rVV10 predicts that C9H5N (P-1) (at 2 GPa) has a hole mass (harmonic mean over directions) of 2.391 m_e.